sodium silver sulfide (Na3AgS2) in #72, gap: HSE06, wavelength: 2000, thickness: 500 by an independent-particle absorption spectrum (r²SCAN+rVV10, shifted to HSE06's gap) → theoretical height of the onset of absorption above the band gap 0.50 eV, spread of the onset of absorption between polarisations 0.16 eV
MgY2SeS3 in #63 by r2SCAN → energy of formation -2.1 eV/atom
Li-Sr-Bi compound LiSrBi in #194 by r2SCAN → density 5.67 g/cm³, energy above competing phases 9 meV/atom, cohesive energy 2.88 eV/atom
Ti-Mo-Al compound Ti2MoAl in #216 by PBE → energy of formation -0.1 eV/atom
CrV2B2P2 in #194 by r2SCAN → bulk modulus 235 GPa
Be2CO3F2 in #32 by r2SCAN → volume 11 Å³/atom
cesium europium tantalum oxide (CsEuTa2O7) in #123 by r2SCAN → largest atomic moment 6.24 μB, magnetisation 0.41 T, size of the spin polarisation at Fermi level 100 %
LaIr2P in P4/nmm by r2SCAN → net moment 0.0 μB/atom
cerium silicide (CeSi3) in #221 by r2SCAN → energy of formation -0.3 eV/atom
gadolinium gallium chloride (GdGaCl) in #164 by r²SCAN+rVV10 → density 5.96 g/cm³, energy above competing phases 1 meV/atom, cohesive energy 4.49 eV/atom, states at Fermi level 0.08 per eV per atom
Ce-Gd-Th compound Ce2GdTh6 in #107 by r2SCAN → energy of formation 0.0 eV/atom
FeSBr in #31 by r²SCAN+rVV10 → largest atomic moment 3.46 μB, magnetisation 0.00 T, lead of parallel spins over the best other order -383 meV per magnetic atom
calcium rhodium arsenide (CaRh2As2) in #139, no spin by r2SCAN → bulk modulus 105 GPa
NaY2CuSn2 in P3m1 by PBEsol → net moment 0.0 μB/atom
Cu2TcOCl4 in P4/m by r²SCAN+rVV10 → density 3.42 g/cm³, energy above competing phases 140 meV/atom, cohesive energy 3.70 eV/atom, states at Fermi level 0.33 per eV per atom
Bi2TlO4Br in #123 by HSE06 with spin-orbit coupling → theoretical band gap 2.1 eV
TlTaO3 in R3m by r2SCAN → density 10.70 g/cm³, energy above competing phases 92 meV/atom, cohesive energy 6.10 eV/atom
tantalum telluride (Ta7Te4) in #38 by r²SCAN+rVV10 → density 11.12 g/cm³, energy above competing phases 203 meV/atom, cohesive energy 6.29 eV/atom, states at Fermi level 0.56 per eV per atom
Tl3Ag2CuTe3 in P-62m by r²SCAN+rVV10 → net moment 0.0 μB/atom
Na3TeF7 in #8 by r²SCAN+rVV10 → bulk modulus 40 GPa
scandium cobalt silicide (Sc3Co2Si3) in #63 by r2SCAN → volume 16 Å³/atom
rubidium scandium selenide (RbScSe2) in #194 by r²SCAN+rVV10 → density 4.42 g/cm³, energy above competing phases -64 meV/atom, cohesive energy 4.48 eV/atom
cesium thallium bismuth bromide (Cs2TlBiBr6) in #225 by HSE06 → theoretical band gap 1.9 eV
CsRuAs2O8 in #12 by r2SCAN → theoretical band gap 0.8 eV